DFT results

crystal & system & method & contribution of the assigned motion to the band [%] \\
\hline
hydroxylated (101) face of α-cristobalite SiO$_2$ with 4.9 OH nm⁻² present as single silanols & band of the rock of CH3 bonded to Si (the highest in wavenumber of 3 such; 3 modes per cell) at the reacting site before the step O-SiMe3* + AlMe2(OiPr) → O-AlMe(OiPr)* + SiMe4 (earlier: SiMe3(NMe2) binds at O-H and loses NMe2 as HNMe2), 1.6 nm² cell & r2SCAN+rVV10 & 69 \\